Task: estimate the optPBE-vdW result for GeSb₄Se₇ (P3̄m1) (shear strain of +3% between the [11̄00] and [0001] directions).
Answer: E_strained − E_unstrained 1.520 meV per atom and τ 0.604 GPa

Q: What does PBEsol give for the zirconium tin telluride ZrSnTe (P4/nmm)?
A: The V/N is 23.7 Å^3/atom.

Task: estimate the vdW-DF-cx result for CaHN (Pnma) (remark: doubtful).
Answer: average electron effective mass 0.49 m0

Q: What does HSE06 give for Ge₄SSr₂Te₅ (C2/m)?
A: The V/N is 29.0 Å^3/atom.